DFT results

When the (1 1 0) facet of CoMnRuV (space group F-43m) (8.2 Å thick film) is calculated with optB86b-vdW (remark: doubtful), the net magnetic moment is 1.00 μB/atom.

We ran GGA-PBEsol on indium at the silicon position in PdPtSi (space group P4/nmm) (1 of 8 replaced) and found that its substitution energy is 0.69 eV.

When CoSe<sub>4</sub>Ti<sub>2</sub> (space group C2/m) is calculated with GGA-PBEsol, the net magnetic moment is 0.06 μB/atom.

When Ag<sub>2</sub>Al<sub>2</sub>Cu (space group R-3m) is calculated with EAM (force field), the elastic constant C44 is 28.13 GPa, the Poisson's ratio (Hill average) is 0.357, the longitudinal speed of sound in a polycrystal is 4.681 km/s, the transverse speed of sound in a polycrystal is 2.208 km/s and the elastic Debye temperature is 294.3 K.

We ran HSE on ordered CuBSTe<sub>0.5</sub>Se<sub>0.5</sub> (space group C2) and found that its calculated band gap is 2.18 eV.

We ran HISS on ordered CdS<sub>0.5</sub>Se<sub>0.5</sub> (space group I4<sub>1</sub>/amd) and found that its calculated smallest direct gap is 1.922 eV.

When neutral interstitial silicon in Al<sub>4</sub>SiSr<sub>2</sub>Zn<sub>3</sub> (space group P-4m2) (supercell size: 30 atoms) is calculated with r2SCAN+SOC, the density of states within about 0.4 eV of the Fermi level is 0.298 states/eV per atom.

When the (11-20) facet of InS<sub>6</sub>Ti<sub>3</sub> (space group R-3) (8.7 Å thick film) is calculated with GGA-PBEsol (remark: doubtful), the density of states within about 0.2 eV of the Fermi level is 0.400 states/eV per atom.